Computed values

SiI(CH3)3 adsorbed on Mo(110) by rev-vdW-DF2 -> zero-point energy change on adsorption -0.01 eV, net Bader charge on the adsorbate -0.01 e, work function change on adsorption (one adsorbate per 1.12 nm²) -1.33 eV, highest harmonic wavenumber of the adsorbate 3031 cm-1